formula; case; theory; remark; ¹⁷O quadrupolar coupling constant C_Q [MHz]; quadrupole asymmetry parameter η
amorphous InGaZnO4; "O atom (bonded to 1 Ga and 2 Zn; 2.55 Å from the defect) at interstitial H (charge -1; as H on metal; nearest metals Zn at 1.7 Å, Zn at 1.7 Å, Zn at 2.6 Å, Zn at 2.8 Å and Zn at 3.3 Å)"; r2SCAN; "such values missed their lab check; a learned potential made the glass; usually not the lowest form at this charge; includes a lasting rearrangement of the glass"; 5.87; 0.62